compound; space group; system; theory; remark; result
WNbSe2Te2; P3m1, no. 156; -; r2SCAN+D3(BJ); -; density of states within about 0.2 eV of the Fermi energy 0.529 states/eV per atom
rhombohedral Bi; R-3m, no. 166; -; PW91; doubtful; "density of states within about 0.2 eV of the Fermi energy 0.072 states/eV per atom; c-axis unscreened plasma energy 1.845 eV; (ρλ)_avg over directions 88.68 10⁻¹⁶ Ω m²; c-axis resistivity–mean free path product 115.0 10⁻¹⁶ Ω m²"
TiVC2; R-3m, no. 166; -; LAK; -; "density of states within about 0.2 eV of the Fermi energy 0.418 states/eV per atom; mean Fermi speed 4.254 10⁵ m/s"
TiReTe4; P-6m2, no. 187; at 1.5 GPa; vdW-DF-cx; -; density of states within about 0.2 eV of the Fermi energy 0.733 states/eV per atom
TaReS2Se2; P3m1, no. 156; -; LDA; -; density of states within about 0.2 eV of the Fermi energy 0.710 states/eV per atom
In2GaS3; Immm, no. 71; +0.75% biaxial strain in the (001) plane; PBEsol; -; density of states within about 0.2 eV of the Fermi energy 0.314 states/eV per atom
IrAl3; R-3m, no. 166; -2.4% uniaxial strain along [1-100]; vdW-DF-cx; -; "density of states within about 0.2 eV of the Fermi energy 0.391 states/eV per atom; strain energy per atom 5.206 meV/atom; uniaxial stress (+ tensile, − compressive) -4.617 GPa"
AuAg2In3; Amm2, no. 38; -; r²SCAN; -; density of states within about 0.2 eV of the Fermi energy 0.277 states/eV per atom